Simulation summary

PBE+D3(BJ) run on ZnSiSb2 (R3m) (remark: doubtful: differences from other cells or methods may come from unequal k-meshes, smearings or other settings; without LO-TO splitting) finished: top zone-centre optical mode = 358 cm-1
PW91 run on BC2N (P222_1), P = 4 GPa finished: computed smallest direct gap = 2.177 eV